{"compound": "Ba2 Be2 O6 Pu1", "space_group": "R3̄m", "method": "r2SCAN", "effective density of valence states at 300 K [per cm³]": 1.1e+21, "distance to the next valence band of its spin [eV]": 0.08, "distance to the valence top of the other spin [eV]": 1.52}
{"compound": "Cl5 K1 Li1 Np1", "space_group": "C2/c", "method": "r2SCAN+rVV10", "effective density of valence states at 300 K [per cm³]": 4.2e+20, "distance to the next valence band of its spin [eV]": 0.00, "distance to the valence top of the other spin [eV]": 2.89}
{"compound": "Ba2Ni7F18", "space_group": "P-1", "method": "r2SCAN+U", "effective density of valence states at 300 K [per cm³]": 1.1e+21, "distance to the next valence band of its spin [eV]": 0.00, "distance to the valence top of the other spin [eV]": 0.06}
{"compound": "Zn3MnCr8Se16", "space_group": "R3m", "method": "r2SCAN", "effective density of valence states at 300 K [per cm³]": 1.4e+20, "distance to the next valence band of its spin [eV]": 0.00, "distance to the valence top of the other spin [eV]": 0.34}
{"compound": "Cd2 Co3 O8", "space_group": "P1̄", "method": "r2SCAN+U", "effective density of valence states at 300 K [per cm³]": 2e+20, "distance to the next valence band of its spin [eV]": 0.26, "distance to the valence top of the other spin [eV]": 0.08}
{"compound": "Ca1 Mn2 O6 Zr1", "space_group": "R3", "method": "r2SCAN+U", "effective density of valence states at 300 K [per cm³]": 6.8e+19, "distance to the next valence band of its spin [eV]": 0.26, "distance to the valence top of the other spin [eV]": 1.95}
{"compound": "O6 Sc3 V1", "space_group": "R3̄", "method": "r2SCAN+U", "effective density of valence states at 300 K [per cm³]": 8.4e+20, "distance to the next valence band of its spin [eV]": 0.02, "distance to the valence top of the other spin [eV]": 2.37}
{"compound": "K4 Np1 S8 Sm3", "space_group": "R3̄m", "method": "r2SCAN+rVV10", "effective density of valence states at 300 K [per cm³]": 1.1e+20, "distance to the next valence band of its spin [eV]": 0.00, "distance to the valence top of the other spin [eV]": 1.71}
{"compound": "Cl18 Nb6 Tl2 V1", "space_group": "R3̄", "method": "r2SCAN+U", "effective density of valence states at 300 K [per cm³]": 2.6e+19, "distance to the next valence band of its spin [eV]": 0.36, "distance to the valence top of the other spin [eV]": 0.00}
{"compound": "Eu(OH)3", "space_group": "P63/m", "method": "r2SCAN", "effective density of valence states at 300 K [per cm³]": 2.5e+20, "distance to the next valence band of its spin [eV]": 0.01, "distance to the valence top of the other spin [eV]": 0.21}
{"compound": "Co2As2O5", "space_group": "P-1", "method": "r2SCAN+U", "effective density of valence states at 300 K [per cm³]": 5.1e+20, "distance to the next valence band of its spin [eV]": 0.13, "distance to the valence top of the other spin [eV]": 0.07}
{"compound": "NiAlAm3S7", "space_group": "P63", "method": "r2SCAN", "effective density of valence states at 300 K [per cm³]": 5e+20, "distance to the next valence band of its spin [eV]": 0.00, "distance to the valence top of the other spin [eV]": 0.41}
{"compound": "Cl6 Li1 Mo1 Na2", "space_group": "R3", "method": "r2SCAN+U", "effective density of valence states at 300 K [per cm³]": 1.6e+20, "distance to the next valence band of its spin [eV]": 0.09, "distance to the valence top of the other spin [eV]": 1.02}
{"compound": "Cr1 F8 Mn2 Na1", "space_group": "Cmmm", "method": "r2SCAN+U", "effective density of valence states at 300 K [per cm³]": 2.6e+20, "distance to the next valence band of its spin [eV]": 0.26}
{"compound": "FrCrV2O7", "space_group": "P2/c", "method": "r2SCAN+U", "effective density of valence states at 300 K [per cm³]": 1.4e+21, "distance to the next valence band of its spin [eV]": 0.00, "distance to the valence top of the other spin [eV]": 1.07}
{"compound": "V(PO4)F", "space_group": "C2/c", "method": "r2SCAN+U", "effective density of valence states at 300 K [per cm³]": 2.7e+21, "distance to the next valence band of its spin [eV]": 0.00, "distance to the valence top of the other spin [eV]": 0.86}
{"compound": "C₁₂H₁₂CuN₈", "space_group": "P1̄", "method": "r2SCAN+rVV10", "effective density of valence states at 300 K [per cm³]": 8.1e+20, "distance to the next valence band of its spin [eV]": 0.03, "distance to the valence top of the other spin [eV]": 0.00}
{"compound": "Cu1 O6 Se2 Zn1", "space_group": "P2₁/c", "method": "r2SCAN", "effective density of valence states at 300 K [per cm³]": 2.4e+20, "distance to the next valence band of its spin [eV]": 0.00, "distance to the valence top of the other spin [eV]": 0.13}
{"compound": "Cr1 Mg1 O12 P3 Ti1", "space_group": "R3c", "method": "r2SCAN+U", "effective density of valence states at 300 K [per cm³]": 4.4e+20, "distance to the next valence band of its spin [eV]": 0.00, "distance to the valence top of the other spin [eV]": 0.72}
{"compound": "CrPSe3", "space_group": "Pnma", "method": "r2SCAN+rVV10", "effective density of valence states at 300 K [per cm³]": 2.1e+19, "distance to the next valence band of its spin [eV]": 0.00, "distance to the valence top of the other spin [eV]": 0.21}
{"compound": "Ni2Mn3Fe(PO4)6", "space_group": "P1", "method": "r2SCAN+U", "effective density of valence states at 300 K [per cm³]": 1.9e+20, "distance to the next valence band of its spin [eV]": 0.72, "distance to the valence top of the other spin [eV]": 0.84}
{"compound": "Cl6 Li1 Mo1 Na1", "space_group": "P3̄1c", "method": "r2SCAN+U", "effective density of valence states at 300 K [per cm³]": 1.4e+20, "distance to the next valence band of its spin [eV]": 0.00, "distance to the valence top of the other spin [eV]": 0.75}
{"compound": "Cr1 Mn1 O24 P6 Ti3", "space_group": "P1", "method": "r2SCAN+U", "effective density of valence states at 300 K [per cm³]": 5.8e+20, "distance to the next valence band of its spin [eV]": 0.01, "distance to the valence top of the other spin [eV]": 0.16}
{"compound": "Cl6 Eu1 K2 Na1", "space_group": "R3̄m", "method": "r2SCAN+rVV10", "effective density of valence states at 300 K [per cm³]": 3.2e+20, "distance to the next valence band of its spin [eV]": 0.00, "distance to the valence top of the other spin [eV]": 0.21}